Within HSE06, AgRh5Se8 (F-43m) is found to have a calculated VBM–CBM gap of 0.00 eV. Within HSE06, B12H12Li2 (P21/c) is found to have a calculated VBM–CBM gap of 6.88 eV. Within r2SCAN+U, O6Sr2WZr (P-1) is found to have a calculated VBM–CBM gap of 1.04 eV. Within HSE06, C13H10ClNO (P-1) is found to have a calculated VBM–CBM gap of 4.02 eV. Within HSE06, BaBiCaI (R-3m) is found to have a calculated VBM–CBM gap of 2.31 eV. Within HSE06, F6KNaRu (P-31c) is found to have a calculated VBM–CBM gap of 2.49 eV. C20H8Br2O2 (P21/c) was studied in r2SCAN+rVV10, where its calculated VBM–CBM gap equals 1.19 eV. AgBr5Rb4 (I4) was studied in r2SCAN+rVV10, where its calculated VBM–CBM gap equals 3.32 eV. Within HSE06, AlF6FeK (C2/c) is found to have a calculated VBM–CBM gap of 4.32 eV. Nb5Mo4Au (P4/mmm) was studied in r2SCAN, where its calculated VBM–CBM gap equals 0.00 eV. CsCo(SeO4)2 (P-1) was studied in HSE06, where its calculated VBM–CBM gap equals 2.82 eV. Within HSE06, BeCsSe3V (Cmcm) is found to have a calculated VBM–CBM gap of 1.25 eV. Within HSE06, Cl6Cs2LiPu (Fm-3m) is found to have a calculated VBM–CBM gap of 3.61 eV. Within HSE06, C9H21P (P-1) is found to have a calculated VBM–CBM gap of 5.62 eV. Within r2SCAN+rVV10, As2I8Pb (P-1) is found to have a calculated VBM–CBM gap of 1.62 eV. Within HSE06, Li2SnI6 (P-31m) is found to have a calculated VBM–CBM gap of 1.40 eV.